Computed values

[PBE+D3] tetragonal Ga2AlP2Sb (space group I-4m2) (remark: doubtful: it includes the strain energy of another functional's geometry): energy of formation = -0.38 eV per atom
[LAK] BaCaTiNbO6 (space group P4mm): density of states at the Fermi level = 0.228 states/eV per atom
[LDA] tetragonal lutetium bismuth titanium oxide (LuBiTi2O6) (space group P4/mmm): density of states within about 0.2 eV of the Fermi level = 0.591 states/eV per atom
[PBE] PbCP2H5I3 (space group Amm2) (remark: without LO-TO splitting): top optical phonon = 3080 cm⁻¹
[MACE-MPA-0 (machine-learned potential)] AlGa2BN4 (space group Pm): energy of formation = -0.75 eV per atom
[PBE+D3(BJ)] MgZnO2 (space group P3m1), +3% biaxial strain in the (0001) plane: energy relative to the unstrained cell = 11.45 meV/atom, mean in-plane stress, positive in tension = 4.651 GPa
[HSE06@PBE] trigonal indium aluminum antimonide (InAl2Sb3) (space group P3m1): calculated band gap = 1.37 eV
[MACE-MPA-0 (machine-learned potential)] tetragonal ZrTi2N2O (space group I4mm): lowest optical phonon at the zone centre (negative if imaginary) = 120.8 cm⁻¹
[LDA] tetragonal tin hafnium titanium oxide (Sn2HfTiO6) (space group P4/mmm): calculated band gap = 1.11 eV
[PBEsol] monoclinic ScRh6C2Se2 (space group Pm), biaxially strained by +2% in the (010) plane: lattice constant a = 7.274 Å, lattice constant b = 3.117 Å, lattice constant c = 7.321 Å, density = 8.992 g/cm³, mean distance to the nearest neighbour = 2.133 Å, shortest distance from Sc to its first shell of neighbours = 2.440 Å
[PBE+D3] tetragonal lithium gallium aluminum germanide (Li2GaAlGe2) (space group P-4m2) (remark: doubtful: it includes the strain energy of another functional's geometry): energy relative to the R3m order = 0.318 meV/atom
[LDA] YSeH (space group P-6m2), +2.4% uniaxial strain along [11-20]: lowest optical phonon at the zone centre (negative if imaginary) = 190.3 cm⁻¹
[optB88-vdW] trigonal Mo4Cr2CN (space group P-3m1) (remark: doubtful): calculated band gap = 0.00 eV
[PBE0@PBE] In3Se2S, freestanding sheet: calculated smallest direct gap = 3.054 eV
[r²SCAN+D4] monoclinic copper indium chloride (CuInCl4) (space group P2/m) (remark: doubtful): hole mass (harmonic mean over directions) = 4.415 m_e
[PBEsol] rhombohedral tantalum chromium carbide (TaCrC2) (space group R-3m): density of states at the Fermi level = 0.504 states/eV per atom, mean Fermi velocity = 3.885 10⁵ m/s, spin polarisation near the Fermi level = 27.03 %, shear modulus (Hill average) = 191.0 GPa, Young's modulus (Hill average) = 470.7 GPa, elastic constant C11 = 528.8 GPa